Calculated properties

| crystal | symmetry | system | theory | remark | result |
|---|---|---|---|---|---|
| CoAlSi | No. 216 | neutral Al antisite on the Si site, pure-element reservoirs, 24-atom supercell | PBEsol | - | E_f 0.57 eV |
| PdAuNiSn₂(112̄0) surface | No. 156 | 6.5 Å thick layer | MACE-MPA-0 (machine-learned potential) | - | E_surf 0.75 J/m^2 |
| Ca₂MgSbBi(010) surface | No. 36 | 8.7 Å thick layer | N12-SX | doubtful: it includes the strain energy of another functional's geometry | E_surf 0.56 J/m^2 |
| SrAu₂In | No. 166 | Cd on the In site, on 1 of 8 sublattice sites | PET-MAD-S 1.6 (machine-learned potential) | - | ΔE_sub 0.21 eV |